Computed values

Y2Au2Hg3 (C2/m) by DFT (r2SCAN) -> density of states within about 0.4 eV of the Fermi level 0.519 states/eV per atom
ScLuLa2O6 (P3m1, no. 156) by r2SCAN+rVV10 -> volume 14.1 Å³/atom
OsCs2O4 (I-42m, no. 121) by DFT (LDA) -> volume 25.4 Å³/atom
(010) AlCu4WTi2 surface (P21/m, no. 11), film 6.7 angstroms in thickness by DFT (r2SCAN) -> work function 3.88 eV
Rb2TeBr6 (I4/m, no. 87) by DFT (PBEsol) -> calculated smallest direct gap 2.244 eV
Cd5S2Te3 (Imm2), (100) surface, 4.4 Å film by DFT (r2SCAN) -> ionization potential 5.88 eV
(100) SnHfSr2O6 surface (I4/m, no. 87), film 11.4 angstroms in thickness by DFT (LDA) -> electron affinity 3.51 eV
(100) MnCaSb2 surface (P4/nmm, no. 129), film 8.6 angstroms in thickness by HISS (remark: not the ground state) -> calculated band gap 0.00 eV
(110) Pt5Co3 surface (P4/mmm, no. 123), film 9.5 angstroms in thickness by BEEF-vdW -> work function 5.40 eV
RuRhPt6 (P4/mmm), neutral C interstitial, 32-atom cell, from the pure elements by TM (remark: doubtful: it includes the strain energy of another functional's geometry) -> formation energy 1.50 eV
GaIn3N2As2 (Cmm2, no. 35), v_{N}^{0}, 32-atom simulation cell by DFT (r2SCAN) -> mean outward shift of the defect site's first shell of neighbours 0.197 Å, largest shift of a host atom 0.890 Å
SnCdP2 chalcopyrite, Se_{Sn}, 1 in every 8 substituted by hybrid DFT (HSE06) -> substitution energy 2.78 eV
Sn2LaNaO6 (P4/mmm, no. 123) by HSE06@PBE -> calculated band gap 3.34 eV
Al2BaSi2 (I4/mmm, no. 139), v_{Si}^{0}, 25-atom simulation cell by DFT (PBEsol) -> mean outward shift of the defect site's first shell of neighbours -0.090 Å, largest shift of a host atom 0.091 Å
WRh2 (I41/amd), (001) surface, 22.9 Å film by hybrid DFT (HSE06) -> work function 4.99 eV
MoNa4N2SO (P1, no. 1) by DFT (PBEsol) (remark: doubtful: the cell and its end members may not have kept one structure) -> energy of mixing from Na4MoN2O2 and Na4MoN2S2 in the P-1 structure 7.256 meV/atom
FePSe (P21/c), neutral Fe vacancy, 48-atom cell by HSE12s (remark: doubtful) -> calculated widest gap near the Fermi level 0.623 eV
(100) Zn2Ge3O8 surface (C2/m, no. 12), film 4.8 angstroms in thickness by GW (G0W0 from PBE) -> calculated band gap 5.66 eV
Sn2Pb4S3Se3 (Pmm2, no. 25) by PBE0 (remark: doubtful: the k-mesh, or the interpolation on it, may be too coarse) -> calculated widest gap near the Fermi level 0.876 eV, calculated gap between filled and empty levels 0.876 eV
(0001) Mo3RbSe3 surface (P63/m, no. 176), film 8.9 angstroms in thickness by hybrid DFT (HSE06) -> ionization potential 4.72 eV
Bi4Si3O12 (I-43d) by WC (remark: doubtful: it includes the strain energy of another functional's geometry) -> formation energy -2.06 eV/atom
TaKO3 (Cmmm, no. 65), v_{O}^{0} (site 3 of 3), relative to the pure elements, supercell of 30 atoms by hybrid DFT (HSE06) (remark: doubtful: it includes the strain energy of another functional's geometry) -> formation energy 6.62 eV
(10-10) AgRbF2 surface (R-3m, no. 166), film 11.8 angstroms in thickness by DFT (PBEsol) -> mean distance to the nearest neighbour 2.189 Å, distance between the film's outermost nuclei 10.29 Å, shortest distance between two atoms 1.968 Å
PtRh (P4/nmm, no. 129), v_{Rh}^{0}, in the rhodium-rich limit, using a cell of 32 atoms by hybrid DFT (HSE06) (remark: doubtful: it includes the strain energy of another functional's geometry) -> formation energy 1.40 eV